Task: estimate the harmonic transition-state theory on RPBE//rev-vdW-DF2 result for the reaction Ti(N(CH3)2)2Cl2* → Ti(CH3NCH2)(N(CH3)2)Cl2* + H* on Al-terminated γ-TiAl(110) precovered with 5.8 C2H5 per nm² (1.37 nm² cell) (remark: the surface itself rearranges; may include a further rebuilding of the surface; may be too fast, as any rise to the separated fragments isn't counted; the reactant is unbound in this method, so this means little).
Answer: log10(kf/s⁻¹) at 200 °C -15.6, log10(kf/s⁻¹) at 300 °C -10.8 and log10(kf/s⁻¹) at 400 °C -7.3

Q: What does rev-vdW-DF2 give for Ir(EtCp)(chd) adsorbed on Ir(111) precovered with 3.7 NH per nm² (1.61 nm² cell, chd: 1,3-cyclohexadiene) (remark: the layer has a lower arrangement that the search missed; the search may have missed a lower arrangement of the layer)?
A: The net Bader charge of the adsorbate is 0.00 e, the adsorption-induced work function shift Δφ is -0.13 eV and the highest adsorbate normal-mode frequency (harmonic approximation) is 3152 1/cm.

Q: What does hybrid DFT (HSE06) give for Ir on Zr's site in monoclinic ZrO2 (space group P21/c) (charge +1, spin 1, about C1 symmetry, nucleus: Zr with 7 O at 2.02 to 2.37 Å, 3.43 Å from the atom with the most spin) (remark: hardly checked against measurements for such a metal; the ground state is unsure; the isotropic part is numerically unsure by about 3 MHz; the isotropic part lacks core polarization)?
A: The ⁹¹Zr isotropic hyperfine coupling constant is -4.99 MHz.

Task: estimate the DD-PBE0 on HSE06 geometries result for the point defect Ta_Al in alpha-aluminum(III) oxide (charge -1, spin 3/2, about C3 symmetry, nucleus: Ta with 6 O at 2.11 to 2.16 Å, part of the defect and with the most spin).
Answer: Voronoi spin population of the atom 2.063 electrons

Q: What does rev-vdW-DF2 give for an ordered monolayer of the phosphonic acid C18H39O3P (R-PO(OH)2 → RPO3H* + H*, R = octadecyl, H* on a surface anion) on uncovered (110) surface of TiO2 with the rutile structure (5.23 molecules per nm², 2 per cell) (remark: not checked against measurements; sensitive to the slab's thickness; not every molecule is bonded to the surface; protons moved, so the layer isn't quite the equation's product)?
A: The SAM formation energy per molecule vs the unfunctionalized surface and gas-phase precursor (negative if exothermic) is -3.27 eV and the monolayer formation energy per unit area from the uncoated surface and the gas (negative if favourable) is -17.1 eV/nm².

Task: estimate the rev-vdW-DF2//r2SCAN+rVV10 result for bare TiO2-terminated tetragonal SrTiO3(001) after adsorption of 7.4 HF per nm² (1.21 nm² cell) (remark: a rebuilt layer, which a real surface needn't reach).
Answer: modification-induced vacuum level shift, measured against the potential deep inside the slab -0.06 eV

Q: What does RPBE on r2SCAN geometries give for dissolved Re in tetragonal TiAl3 (titanium trialuminide) (space group I4/mmm) (rich limits set by the pure elements or spontaneous vacancies, ignoring other compounds) (remark: the same calculation in r2SCAN missed its lab check; this route is in doubt)?
A: The activation energy for Al-vacancy-mediated diffusion at equilibrium under Ti-rich conditions, referenced to the most stable site is 2.62 eV and the equilibrium Ea for Al-vacancy-assisted diffusion from the ground-state site, Al-rich is 5.01 eV.

Task: estimate the HSE06 ΔSCF on r2SCAN geometries result for Os on Ga's site in zinc-blende GaAs (space group F-43m) (charge +1, atom: Ga with 4 As at 2.44 to 2.50 Å, 4.0 Å from the defect) (remark: such values missed their lab check, which had only other elements; one k-point can split like atoms by about 0.3 eV).
Answer: Ga 2p binding energy shift with respect to the pristine bulk 0.17 eV

Q: What does HISS give for W on Hf's site next to a vacancy of O in monoclinic HfO2 (space group P21/c) (on the O site with 3 Hf neighbours at a mean 2.08 Å, net spin 3 μB at charge -1 and 2 μB at charge -2) (remark: the spin is unsure; the host also self-traps holes; such values missed their lab check)?
A: The Eem^vert (h⁺ capture, initial q = -2) is 4.61 eV.

Task: estimate the r2SCAN molecular dynamics result for the recoil ejection of Al from the surface of AlN(10-10), with one F on each top Al and one H on each top N (kick along the outward normal to the Al atom, which has 4 Al-N bonds to the surface and lies 2.45 Å below the highest atom, 0.93 nm² cell at 0 K, one trajectory after a recoil of 23.61 eV).
Answer: magnetization integrated over the atomic spheres of the Al at 91.17 fs 0.07 μB

Task: estimate the HISS result for an O vacancy near the interface of HfSiO4 on Si(001) (7.1 Å into the amorphous HfSiO4 from interface 1, the upper (001) face of Si against HfSiO4, at a site bonded to 2 Hf + 1 Si, Fermi level at the VBM of Si, against O2 molecules) (remark: one site in one model; not checked against measurements).
Answer: formation energy, charge state +1 6.22 eV and formation energy, charge state 0 6.60 eV

Q: What does r2SCAN on r2SCAN+rVV10 geometries give for the reaction Si-H + HBr → Si-Br + H2 of one molecule with one Si-H bond in hydrogenated amorphous silicon (a-Si:H) containing 10% hydrogen (H12Si108 supercell) (at one 1.49 Å bond picked for a low transition state, with the attacked Si bonded to H at 1.49, Si at 2.32, Si at 2.32 and Si at 2.35 Å, and the leaving H to 1 Si) (remark: barely checked against measurements; a learned potential made the glass; other bonds change too; some cells of the glass have a lower form; probably about 0.2 eV too low, to judge by coupled cluster on molecules; the highest of 3 saddles; a higher saddle may lie on the way)?
A: The barrier height ΔE‡ relative to the infinitely separated molecule and glass is 0.41 eV.

Task: estimate the PW6B95-D3(BJ)//ωB97X-D3(BJ) result for an intermediate formed when Ga(C2H5)3 undergoes gas-phase ligand exchange with Ga(CH3)3 to yield Ga(C2H5)2(CH3) and Ga(C2H5)(CH3)2 (singlet, with both the old and the new bonds, off the path) (remark: not checked against measurements).
Answer: H(298 K) − ΣH(free reactants, 298 K) -24.9 kJ/mol

Q: What does r2SCAN+rVV10 give for a single W adatom on monolayer 1T-PtS2 (remark: this method missed its lab check on metal adatoms; one such structure, met by chance)?
A: The adsorption energy of the atom from vacuum, after it has incorporated into or reconstructed the surface is -6.339 eV.

Task: estimate the HSE06 on r2SCAN geometries result for an O atom (bonded to 1 In, 1 Ga and 1 Zn; 2.79 Å from the defect) at an O vacancy with one H 2.5 Å away (charge -1; as H on metal; the missing O was bonded to 4 In; the metals nearest to the vacant site are In at 1.9 Å, In at 2.0 Å, In at 2.5 Å, In at 2.7 Å and Ga at 3.6 Å) in InGaZnO4 in a low-density amorphous state at 5.53 g/cm³ (remark: such values missed their lab check; a learned potential made the glass; metals trap two of the electrons, and in HSE06 such forms are almost never as stable as charge +1; includes a lasting rearrangement of the glass).
Answer: ¹⁷O C_Q 5.16 MHz

Q: What does LAK on r2SCAN geometries give for a Zn atom (bonded to 4 O at 1.97 to 2.11 Å) in amorphous InZnO_x (In/Zn = 1/2) (defect-free, quenched sample 5) (remark: such values missed their lab check; a learned potential made the glass)?
A: The ⁶⁷Zn NQCC (C_Q) is 16.5 MHz.